[PBEsol] Ni6Ge2P (space group P-62m, no. 189), (10-10) facet, thickness t = 5.3 Å: density of states within about 0.2 eV of the Fermi energy = 0.568 states/eV per atom
[LDA] L10 NiFe: density of states within about 0.2 eV of the Fermi energy = 0.659 states/eV per atom, average band velocity magnitude at EF = 4.346 10⁵ m/s, degree of spin polarisation around EF = -43.23 %, highest spin magnetic moment among all atomic sites = 2.574 Bohr magnetons [measured: Fe0.5Ni0.5 (alloy, Fm-3m): ordered moment = 2.54 μB (single crystal, for Fe, 300 K, disordered, neutron scattering)]